MoNb<sub>3</sub>O<sub>8</sub>, sheet
functional: optB88-vdW
remark: doubtful
near-Fermi-level density of states (DOS, window half-width ≈ 0.4 eV): 0.464 states/eV per atom

Nb<sub>3</sub>Sb (space group #131), Zr<sub>Nb</sub> center (site 1 of 2), (001)-oriented, in-plane biaxial strain of -2.4%, 1 of 24 sites doped
functional: r²SCAN
near-Fermi-level density of states (DOS, window half-width ≈ 0.4 eV): 0.545 states/eV per atom

Hf<sub>2</sub>Se<sub>3</sub>Te (space group #156), V<sub>Se</sub><sup>0</sup> center (site 2 of 3), periodic cell with 24 atoms
functional: PBE+D3(BJ)
near-Fermi-level density of states (DOS, window half-width ≈ 0.4 eV): 0.331 states/eV per atom

face-centered cubic La, Cd<sub>La</sub> center, substitution level 1/27
functional: r2SCAN+SOC
near-Fermi-level density of states (DOS, window half-width ≈ 0.4 eV): 1.562 states/eV per atom

Al<sub>9</sub>AuPd<sub>5</sub> (space group #12), close dopant pair
functional: r²SCAN
near-Fermi-level density of states (DOS, window half-width ≈ 0.4 eV): 0.207 states/eV per atom
defect pairing energy (negative when pairing is favourable): 0.102 eV

GaHf<sub>2</sub> (space group #140), Ga<sub>Hf</sub><sup>0</sup> center, periodic cell with 24 atoms
functional: GGA-PBE
near-Fermi-level density of states (DOS, window half-width ≈ 0.4 eV): 0.858 states/eV per atom

TaMoS2Se2 (space group P-6m2)
functional: PBE+D3(BJ)
near-Fermi-level density of states (DOS, window half-width ≈ 0.4 eV): 0.365 states/eV per atom

ZnAl<sub>11</sub>W<sub>2</sub>Nb<sub>2</sub> (space group #8), distant dopant pair
functional: GGA-PBEsol
near-Fermi-level density of states (DOS, window half-width ≈ 0.4 eV): 0.271 states/eV per atom
defect pairing energy (negative when pairing is favourable): 0.146 eV

bcc Sn (space group #229)
functional: PBE+D3
remark: doubtful
near-Fermi-level density of states (DOS, window half-width ≈ 0.4 eV): 0.552 states/eV per atom

HfTiC (space group R3m), P substituting for C, under +0.5% of biaxial strain in the (0001) plane, 8.33% P
functional: GGA-PBE
near-Fermi-level density of states (DOS, window half-width ≈ 0.4 eV): 0.612 states/eV per atom

Sn<sub>4</sub>Au<sub>4</sub>La<sub>3</sub> (space group #71)
functional: r2SCAN+SOC
near-Fermi-level density of states (DOS, window half-width ≈ 0.4 eV): 0.274 states/eV per atom

WO<sub>2</sub> (space group #14)
functional: GGA-PBE
near-Fermi-level density of states (DOS, window half-width ≈ 0.4 eV): 0.238 states/eV per atom